Computed values

1. gaseous Au(N2)⁻, singlet, anion of: (dinitrogen)gold: ωB97X-D3(BJ) Hirshfeld atomic charge of Au -0.95 e, Hirshfeld charge on the dinitrogen ligand -0.05 e
2. the reaction cyclo[C(C(C)(CH2))CCC(CH2)CHCH]* → cyclo[C(CC)CCC(CH2)CHCH]* + CH2* on Ru(10-15): harmonic transition-state theory on RPBE//rev-vdW-DF2 base-10 logarithm of the forward reaction rate constant in s⁻¹ at 200 °C -1.3, base-10 logarithm of the forward reaction rate constant in s⁻¹ at 300 °C 1.3, base-10 logarithm of the forward reaction rate constant in s⁻¹ at 400 °C 3.1, log10 of the reverse reaction rate per site in s⁻¹ at unit coverages and 300 °C 3.2
3. amorphous oxide with a metal composition of In:Ga:Zn = 1:3:6, mean spectrum of 8 random O atoms, pristine, quenched model 3, 1 eV broadening, energies calibrated against the measured ZnO peak: r2SCAN with a full core hole (remark: such values missed their lab check; a learned potential made the glass) photon energy at which the O K-edge absorption cross section first reaches 0.25 Mb 532.30 eV, center of mass of the O K-edge XAS spectrum between 528 and 548 eV 538.66 eV, position of the 1st of 2 absorption peaks at the O K edge 534.7 eV, O K-edge photoabsorption peak location (no. 2 of 2) 537.7 eV
4. scission of surface-bound Co(CH₂CHCH₂)(CO)₂ into surface-bound Co(CO)₂ and CH₂CHCH₂ on Co(0001): rev-vdW-DF2 Co-C bond length in the transition state (breaking bond) 2.19 angstrom, magnitude of the imaginary frequency at the transition state in the rigid-slab approximation 53 cm-1, total net Bader charge of the adsorbed species in the TS geometry -1.36 e, ZPE correction to the forward barrier -0.07 eV
5. native oxide of tungsten, modeled as amorphous WO₃ with 4.1 OH per nm², reaction [C4H10O3P]* + Ru(tmm)(CO)3 → [C4H10O3P]Ru(tmm)(CO)2* + CO (Ru(tmm)(CO)3 = tricarbonyl(trimethylenemethane)ruthenium) at a full inhibitor layer of butylphosphonic acid (bound by BuPO3H2 + OH* → PC4H10O3* + H2O; 1.4 per nm²), lateral cell area 1.46 nm², under 10 Pa of gas: transition-state theory on rev-vdW-DF2//r2SCAN+rVV10 (remark: not checked against measurements; from a constrained structure, not a true saddle; its electronic state is in doubt; may be too low, as electrons probably enter the slab's coarsely sampled conduction band; one patch of a glass that a learned potential made; with estimated vibrations) log10 of the surface reaction rate constant relative to the adsorbed state, k in s⁻¹, T = 250 °C -7.1
6. corundum (Al₂O₃), missing aluminum atom, charge state +2, total spin 3/2, approximate point group C1: HSE06 (remark: a lower, rearranged state exists; the state is in doubt) total spin population on the Al atoms -0.05 electrons, total spin population on the O atoms 3.05 electrons
7. vapor-phase ligand metathesis of Al(CH₃)₂Cl with Si₂H₆ giving AlH(CH₃)₂ and SiH₃SiH₂Cl: CCSD(T)//ωB97X-D3(BJ) (remark: not checked against measurements; the saddle lies below the separated products) 298 K activation enthalpy for the singlet channel measured from the separated-reactant asymptote 83.5 kJ mol⁻¹
8. hydrogenated a-SiCN containing 21 atom % H (Si₄₆N₃₂C₂₆H₂₈ supercell), reaction Si-C + HF → Si-F + H-C of one molecule with one Si-C bond, for a single site chosen for its low-energy transition state, bond length 2.03 Å, the Si under attack bound to 2 N and 2 C and the departing C to 4 Si, Si–C–Si angles to the bond 112°, 121° and 131°: r2SCAN on r2SCAN+rVV10 geometries (remark: not checked against measurements; the glass is a bond-switching model; this glass's gap and easiest reactions may be those of defects) pre-reactive complex energy relative to the separated reactants (free molecule and empty glass) 0.05 eV
9. isolated Sn atom on defective free-standing ML 1T-ZrS₂ (one V_S, upper S sublayer): HSE06+rVV10 on r2SCAN+rVV10 geometries (remark: not checked against measurements; assumes that the spin changes freely) penetration barrier from above, relative to the landing site 3.28 eV, permeation barrier through the sheet from the lower side, relative to the adsorption site where the atom lands 2.28 eV
10. dissociation of adsorbed SiFI₂ into SiFI* and I* on Si-terminated NiSi₂(111): RPBE//rev-vdW-DF2 reaction barrier measured from the adsorbed reactant 0.74 eV
11. 2H-WS₂, substitutional potassium on the tungsten site, best-case growth conditions for incorporation, μ_K = -2.6 eV and μ_W = -2.74 eV with the elemental standard states as zero: r2SCAN+rVV10 with HSE06 band edges (remark: the defect may not keep this charge in a larger cell; an unsure finite-size correction; not checked against measurements) E_form at the VBM (q = -4) 11.57 eV
12. amorphous oxide with a metal composition of In:Ga:Zn = 10:1:1, O vacancy holding one H (charge 0; as H on metal; the missing O was bonded to 4 In; nearest metals In at 1.9 Å, In at 2.3 Å, Zn at 2.6 Å, In at 2.8 Å and In at 2.9 Å): r2SCAN (remark: not checked against measurements; a learned potential made the glass; it may ionize in a larger cell; this form is never the stable one in HSE06) square root of the second central moment of the full EPR spectrum due to In, Ga and H hyperfine interactions 319.6 mT, residual In, Ga and H hyperfine-induced ESR width without the dominant nucleus (SD of the full spectrum about its centre) 143.9 mT, fractional spin participation ratio in a supercell of approximately 180 atoms 0.052
13. (Zn, W)-codoped w-AlN with Zn on 25% and W on 8.33% of cation sites, fully relaxed, single Al₃₂Zn₁₂W₄N₄₈ SQS: r2SCAN+rVV10 (remark: the gap is narrow, which makes responses unsure) mean basal-plane Born effective charge of Al (⊥ c) 2.66 e, mean BEC of Al along c 2.80 e, mean basal-plane Born effective charge of W (⊥ c) 3.55 e, mean BEC of W along c 4.21 e, mean basal-plane Born effective charge of Zn (⊥ c) 1.87 e, mean BEC of Zn along c 2.02 e
14. polar orthorhombic (Pca21) Hf0.5Zr0.5O2 with B on 12.5% of the cation sites and compensating vacancies on 3.12% of the O sites, stress-free, one quasi-random Hf14Zr14B4O62 cell, single domain, axis 1 the long one and 3 along the polarization as counted from fluorite: r2SCAN+rVV10 (remark: not checked against measurements) d33 -1.7 pm/V, d31 -2.9 pm/V, d32 -0.8 pm/V, d15 -2.7 pm/V, d24 5.2 pm/V, thin-film piezoelectric coefficient d33,f along c, substrate-clamped -2.81 pm/V
15. amorphous SiO₂ with 4.1 OH per 100 Å² of surface, reaction O-H* + Ru(EtCp)(NC4H4) → O-Ru(NC4H4)* + EtCpH (Ru(EtCp)(NC4H4) = (ethylcyclopentadienyl)(pyrrolyl)ruthenium), in-plane cell area 1.45 nm²: optB88-vdW//r2SCAN+rVV10 (remark: r2SCAN+rVV10 missed its lab check on barriers; a lower path may exist; one patch of a glass that a learned potential made; the reference surface relaxed to a lower form; the slab has a lower form) apparent activation energy relative to the separated reactants -0.03 eV
16. short-circuited Ag/KNbO₃/Ag heterostructure (tetragonal P4mm film, all layers (001)-oriented), 17 cation planes thick, ending in NbO2, fcc Ag strained to fit the film, abrupt single-domain model, polarity named as it started: PBEsol on r2SCAN+rVV10 geometries (remark: the same calculation in HSE06 missed its lab check; the film lost most of its polarization as it relaxed; sensitive to the k-mesh; carriers spilled into the film in r2SCAN+rVV10, so barriers and fields reflect a pinned band edge, not the interface; rough, as the potential in the film isn't linear) conduction-band offset from the electrode Fermi level (P away from the interface) -0.50 eV, electron barrier Φe at the interface with positive bound polarization charge -0.46 eV, hole Schottky barrier height with polarization pointing away from the interface 2.01 eV, p-type SBH (polarization into the interface) 1.97 eV